Within PET-OMAD-S (machine-learned potential), IrPd [P-3m1, No. 164] (2/2 superlattice) is found to have a ΔEf of 0.08 eV atom⁻¹. InAlScYN4 [Cm, No. 8] (1/1 superlattice) was studied in r²SCAN, where its reciprocal of the direction-averaged inverse hole effective mass equals 0.682 m₀. SnZrGeSiO8 [Pm, No. 6] (1/1 superlattice) was studied in SevenNet-0 (machine-learned potential), where its bulk modulus K equals 212 GPa. PdNiGeSi [Pm, No. 6] (2/2 superlattice) was studied in r²SCAN, where its mean density of states in a window of roughly ±0.4 eV centred on EF equals 0.293 states/eV per atom.